MnFe3 (space group Pmma), +4.5% uniaxial strain along [100] by DFT-r2SCAN => net spin moment 2.93 μB per atom
RuFe2AlC (space group P4/mmm), moments aligned in the same direction by WC => net spin moment 0.33 μB per atom
PbMnWO6 (space group P312), same cell size and shape as BaMnWO6 by LAK => net spin moment 0.33 μB per atom
RbDyO2 (space group R-3m) by OFR2 => net spin moment 1.25 μB per atom
CrMnNi6 (space group P4/mmm) by GAM => net spin moment 0.89 μB per atom
Nb3Cr5C4 (space group P4mm), ferromagnetic configuration by DFT (LDA) => net spin moment 0.14 μB per atom
LaGdNi4Ga2 (space group P-6m2) by LDA+U+SOC => net spin moment 0.89 μB per atom
GdZrSb (space group I4/mmm) by DFT-r2SCAN => net spin moment 2.60 μB per atom
NiAlCl6 (space group C2/m), +1.5% biaxial strain in the (100) plane by r²SCAN+rVV10 => net spin moment 0.12 μB per atom
Pt6Co5Si (space group Cmmm) by DFT-r2SCAN => net spin moment 1.00 μB per atom
dicalcium manganate (space group I4/mmm) by r²SCAN+rVV10 (remark: not the ground state) => net spin moment 0.43 μB per atom
molybdenum tribromide (space group Pm-3m) by DFT-HSE06 (remark: not the ground state; doubtful: the result may owe much to the strain of another method's geometry) => net spin moment 0.75 μB per atom
MnAu8Cu2 (space group C2/m), +1.5% biaxial strain in the (100) plane by HSEsol => net spin moment 0.40 μB per atom
La2NiO4 (space group I4/mmm) by DFT-r2SCAN (remark: not the ground state) => net spin moment 0.28 μB per atom
Ir3Co4 (space group R3m), -1% uniaxial strain along [1-100] by DFT-HSE06 => net spin moment 1.17 μB per atom
CrPd2Ag (space group P4/mmm), at 4 GPa by DFT-r2SCAN => net spin moment 0.94 μB per atom
MnGa2SbO8 (space group Cmmm) by r²SCAN+rVV10 => net spin moment 0.17 μB per atom
TaTi2 (space group Fd-3m) by DFT-HSE06 => net spin moment 0.84 μB per atom
WNi7 (space group Fm-3m) by OFR2 (remark: doubtful) => net spin moment 0.19 μB per atom
NpRu2Si2 (space group I4/mmm) by MVS => net spin moment 0.64 μB per atom
HfZrCo2Cu2Zn2 (space group P-4m2) by HISS => net spin moment 0.45 μB per atom
NbMnAl (space group P63/mmc) by DFT-HSE06 => net spin moment 0.90 μB per atom
FeSnPb2O6 (space group R-3), R-3 chemical order, 0% hetero-pairs by r²SCAN+rVV10 => net spin moment 0.40 μB per atom
V5Te4 (space group I4/m) by BEEF-vdW (remark: doubtful) => net spin moment 0.90 μB per atom